Simulation summary

crystal, symmetry, functional, result
Tl₃PaPo₄, Cmmm, r²SCAN+rVV10, density-of-states mass of conduction electrons 8.0 m_e; Nc at 300 K 5.7e+20 cm⁻³; gap to the next-higher conduction band 0.03 eV; mh 0.48 m_e; density of states effective mass of holes 0.74 m_e; effective valence band density of states (300 K) 1.6e+19 cm⁻³
KSrCuBr4, P21/m, r²SCAN + SOC, SOC-corrected r2SCAN band gap 2.87 eV
RbMgRhCl6, P312, r²SCAN+rVV10 shifted to the HSE06 gap, long-wavelength refractive index 1.78; high-frequency relative permittivity 3.18; real refractive index (589 nm) 1.83; optical birefringence (λ → ∞) 0.031; Δn at 589 nm 0.042; reciprocal dispersive power 21
lithium magnesium alanate, P2₁/c, r2SCAN, r2SCAN band gap without spin-orbit coupling 5.56 eV
NbTiYO₆, P2₁/c, r2SCAN, EFG Vzz (Y) -3.81 ×10²¹ V/m²; η of the EFG at Y 0.73; EFG Vzz (Ti) -3.12 ×10²¹ V/m²; η of the EFG at Ti 0.55; modulus of the titanium nuclear quadrupole coupling e²Qq/h 18.6 MHz; highest pure quadrupole resonance frequency of titanium 3.86 MHz
TlK₂AsF₆, P1, r2SCAN, energy separation between the two highest valence bands 1.06 eV
sodium bromate, P2₁3, r2SCAN, modulus of the bromine nuclear quadrupole coupling e²Qq/h 353 MHz; highest pure quadrupole resonance frequency of bromine 176 MHz; EFG Vzz (O) 19.0 ×10²¹ V/m²; η of the EFG at O 0.05; modulus of the oxygen nuclear quadrupole coupling e²Qq/h 11.8 MHz; highest pure quadrupole resonance frequency of oxygen 3.53 MHz
Sn₂CaSrCl₈, P1̄, r²SCAN+rVV10, modulus of the calcium nuclear quadrupole coupling e²Qq/h 1.12 MHz; highest pure quadrupole resonance frequency of calcium 0.225 MHz; EFG Vzz (Sn) -7.57 ×10²¹ V/m²; η of the EFG at Sn 0.33